DFT results

| crystal | symmetry | system | functional | result | observed |
|---|---|---|---|---|---|
| orthorhombic Cs<sub>2</sub>Ni<sub>3</sub>P<sub>2</sub>I<sub>2</sub> | Fmm2, #42 | at 2 gigapascals | GGA-PBEsol | lattice constant a 6.077 Å; lattice constant b 13.80 Å; lattice constant c 10.89 Å; density 5.511 g/cm³; mean distance to the nearest neighbour 2.559 Å | - |
| cristobalite-type BPO<sub>4</sub> | - | biaxial ε<sub>∥</sub> = -2%, (001) plane | GGA-PBE | lattice constant a 4.351 Å; lattice constant c 6.786 Å; density 2.735 g/cm³; mean distance to the nearest neighbour 1.484 Å; shortest distance from O to its first shell of neighbours 1.472 Å; longest distance from O to its first shell of neighbours 1.542 Å | unstrained BPO4 (I-4): density = 2.81 g/cm³; unstrained BPO4 (high-cristobalite type, I-4): a = 4.332, c = 6.64 Å (X-ray diffraction) |
| orthorhombic ScPb<sub>2</sub>NbO<sub>6</sub> | Pmm2, #25 | uniaxial strain ∥ [010]: +1% | r2SCAN meta-GGA | lattice constant a 4.014 Å; lattice constant b 8.169 Å; lattice constant c 4.259 Å; density 7.710 g/cm³; mean distance to the nearest neighbour 2.043 Å; shortest distance from O to its first shell of neighbours 1.816 Å | - |
| orthorhombic Sn<sub>2</sub>TiTaO<sub>6</sub> | Pmm2, #25 | biaxial ε<sub>∥</sub> = +1%, (001) plane | r2SCAN meta-GGA | lattice constant a 4.015 Å; lattice constant b 8.104 Å; lattice constant c 4.044 Å; density 7.095 g/cm³; mean distance to the nearest neighbour 2.003 Å; shortest distance from Ta to its first shell of neighbours 1.873 Å | - |
| tetragonal ordered Cd<sub>0.2</sub>Mg<sub>0.8</sub>O | I-4m2, #119 | biaxial ε<sub>∥</sub> = -0.8%, (001) plane | GGA-PBEsol | lattice constant a 3.272 Å; lattice constant c 23.66 Å; density 3.797 g/cm³; mean distance to the nearest neighbour 1.998 Å; shortest distance from Cd to its first shell of neighbours 2.186 Å; longest distance from Cd to its first shell of neighbours 2.186 Å | - |
| InAlAsSb | Pmm2 | at 2 GPa | GGA-PBEsol | lattice constant a 5.307 Å; lattice constant b 5.379 Å; lattice constant c 3.080 Å; density 6.394 g/cm³; mean distance to the nearest neighbour 2.753 Å; mean distance from the As site to its 4 nearest neighbours 2.725 Å | - |
| ordered ZnTe0.25Se0.25S0.5 | Cm, monoclinic | - | r2SCAN meta-GGA | lattice constant a 14.78 Å; lattice constant b 3.993 Å; lattice constant c 6.885 Å; density 4.916 g/cm³; mean distance to the nearest neighbour 2.394 Å; β of the conventional cell 117.7 ° | - |
| orthorhombic Ba<sub>2</sub>ZrTiO<sub>6</sub> | Amm2, #38 | biaxial ε<sub>∥</sub> = -3%, (001) plane | GGA-PBEsol | lattice constant a 7.821 Å; lattice constant b 5.657 Å; lattice constant c 6.003 Å; density 6.373 g/cm³; mean distance to the nearest neighbour 2.091 Å; shortest distance from Ba to its first shell of neighbours 2.751 Å | - |